Simulation summary

## bare AlN (10-10) substrate, Si atom (in Cl3Si; bonded to 3 Cl, and to N of the surface) of the adsorbed product of the step Si2Cl6 → SiCl3* + SiCl3* (SiCl3 = trichlorosilyl), coverage 1.08 per nm²
r²SCAN+rVV10 results
remark: the product may have lower forms
shortest bond length Si-Cl: 2.02 Å
longest bond length Si-Cl: 2.14 Å
bond length Si-N (to the surface): 1.69 Å
height above the adsorbate-free surface's top heavy atom: 1.8 Å

## bare MgO (100) substrate, Si atom (in Cl3Si; bonded to 3 Cl, and to Mg of the surface) of the adsorbed product of the step Si2Cl6 → SiCl3* + SiCl3* (SiCl3 = trichlorosilyl), coverage 0.71 per nm²
r²SCAN+rVV10 results
remark: the product may have lower forms
shortest bond length Si-Cl: 2.11 Å
longest bond length Si-Cl: 2.19 Å
bond length Si-Mg (to the surface): 2.82 Å
height above the adsorbate-free surface's top heavy atom: 2.8 Å